Computed values

## Ag₇Rh [Fm-3m]
DFT-LDA results
D(E) averaged from about 0.4 eV below to about 0.4 eV above EF: 0.491 states/eV per atom

## AlRu₂Nb₂ [C2/m]
DFT (PBEsol) results
D(E) averaged from about 0.4 eV below to about 0.4 eV above EF: 0.831 states/eV per atom

## LaCu2Sb2Se2O4 [Fmmm], Ag substituting for Cu, 1 in 6
r2SCAN+rVV10 results
remark: doubtful: the average over energy may be far from the value at the Fermi level itself, and can even change the other way
D(E) averaged from about 0.4 eV below to about 0.4 eV above EF: 0.258 states/eV per atom

## Au₂RhY [P4/mmm], Sr on the Y site (Sr_{Y}), site fraction 1/8
hybrid DFT (HSE06) results
remark: doubtful
D(E) averaged from about 0.4 eV below to about 0.4 eV above EF: 0.107 states/eV per atom

## Co₅Ru [P-3m1], Ir on the Co site (Ir_{Co}) (site 4 of 5), dopant: Ir, 10%
DFT-LDA results
D(E) averaged from about 0.4 eV below to about 0.4 eV above EF: 1.217 states/eV per atom
electron spin polarization in an energy window around EF: -18.43 %
total spin magnetic moment of the cell: 13.33 μB
largest local magnetic moment (spin contribution): 1.609 μB

## Al₈Ti₂₄C₁₅P [P3m1]
DFT (r2SCAN) results
D(E) averaged from about 0.4 eV below to about 0.4 eV above EF: 0.311 states/eV per atom

## Sr3Pt4Al4 [I-42m], Ge substituting for Al, 1 in 12
hybrid DFT (HSE06) results
D(E) averaged from about 0.4 eV below to about 0.4 eV above EF: 0.329 states/eV per atom

## Sc₃S₄ [Cmmm], P on the S site (P_{S}) (4-fold site), dopant: P, 25%
hybrid DFT (HSE06) results
D(E) averaged from about 0.4 eV below to about 0.4 eV above EF: 0.099 states/eV per atom

## MnSc₆As₂ [P-62m], neutral interstitial O (Oᵢ), supercell of 27 atoms
MS1 results
D(E) averaged from about 0.4 eV below to about 0.4 eV above EF: 0.714 states/eV per atom

## Sc3TiN4 [Cmmm]
DFT (PBEsol) results
D(E) averaged from about 0.4 eV below to about 0.4 eV above EF: 0.187 states/eV per atom

## PtMg₂Ca [Pnma], neutral Ca vacancy (V_{Ca}), supercell of 32 atoms
DFT (PBEsol) results
D(E) averaged from about 0.4 eV below to about 0.4 eV above EF: 0.479 states/eV per atom

## Sn₅Ge₉ [Cm]
hybrid DFT (HSE06) results
D(E) averaged from about 0.4 eV below to about 0.4 eV above EF: 0.039 states/eV per atom